We ran PBEsol ΔSCF on r²SCAN+rVV10 geometries on an Al atom (in C4H10Al; bonded to 2 C, and to 2 O of the surface) of reacted AlEt3 (split into C4H10Al (on Hf and O) and C2H5 (on Hf)) on pristine monoclinic HfO2(001) (coverage 0.95 per nm²) (remark: its lab check passed, but had no case like this; the surface is metastable, as it has a lower form; its calibration, in a metal, may not carry over; other products may be lower) and found that its binding energy E_b of the aluminum 2p3/2 level with respect to the vacuum level of the surface without adsorbates (calibrated to one measured line) is 78.44 eV.
We ran PBEsol ΔSCF on r²SCAN+rVV10 geometries on a surface Al atom (bonded to 3 N, and to F of the adsorbate; level with the adsorbate-free surface's top heavy atom; one of 2 alike) beside reacted XeF2 (split into Xe (on Al) and 2 × F (on Al)) on clean AlN(10-10) (coverage 1.08 per nm²) (remark: its lab check passed, but had no case like this; its calibration, in a metal, may not carry over; other products may be lower; less sure, as electrons probably drifted into a level that the hole pulls down) and found that its binding energy E_b of the aluminum 2p3/2 level with respect to the vacuum level of the surface without adsorbates (calibrated to one measured line) is 77.77 eV.
When a surface Al atom (bonded to 5 O, and to N of the adsorbate; 0.9 Å below the adsorbate-free surface's top heavy atom) beside reacted SiMe3(NMe2) (split into C4H12NSi (on Al and O) and CH3 (on Al)) on bare, unpassivated amorphous Al2O3 (coverage 0.90 per nm²) is calculated with r²SCAN ΔSCF on r²SCAN+rVV10 geometries (remark: its lab check passed, but had no case like this; one small patch, and a learned potential made the glass; its calibration, in a metal, may not carry over; other products may be lower), the binding energy E_b of the aluminum 2p3/2 level with respect to the vacuum level of the surface without adsorbates (calibrated to one measured line) is 80.23 eV.
We ran RPBE ΔSCF on r²SCAN+rVV10 geometries on a surface Al atom (bonded to 9 Al, and to Al of the adsorbate; level with the adsorbate-free surface's top heavy atom; one of 2 alike) beside the adsorbed product of the step AlHMe2 → AlMe2* + H* on bare Al(111) (coverage 0.91 per nm²) (remark: its lab check passed, but had no case like this; the product may have lower forms) and found that its Al 2p3/2 core-level binding energy (CLBE, Fermi-level reference, aligned to one measured peak) is 72.51 eV and its Al 2p3/2 binding energy shift relative to the substrate peak is -0.13 eV.